Computed values

[PBEsol] TaNbAs2O10 (Amm2), on the lattice of TaNbV2O10: calculated smallest direct gap = 2.878 eV
[rev-vdW-DF2] SnGeO₂ (#129), under uniaxial strain of +2% in the [100] direction, other dimensions fixed: energy relative to the unstrained cell = 1.993 meV/atom, uniaxial stress, positive in tension = 1.840 GPa
[r2SCAN] Sr₃CaBi₆ (#5): volume = 34.9 Å³/atom
[r2SCAN] Cs2HOCl (P21/m), on the lattice of Rb2HOCl: calculated smallest direct gap = 4.746 eV
[PBEsol] ScAl₂F₉ (#164): static permittivity = 5.8
[r2SCAN] Sc₃NiCu₂ (#65), +1.5% biaxial strain parallel to (001): lattice constant a = 4.610 Å, lattice constant b = 13.78 Å, lattice constant c = 3.160 Å, density = 5.307 g/cm³, mean distance to the nearest neighbour = 2.763 Å, shortest distance from Cu to its first shell of neighbours = 2.790 Å
[LMBJ] Ga₂BP₃ (#156), -2.25% biaxial strain parallel to (0001): calculated band gap = 1.35 eV
[AM05] K₃LuNb₂O₈ (#164) (remark: doubtful: it includes the strain energy of another functional's geometry): energy of formation = -2.67 eV/atom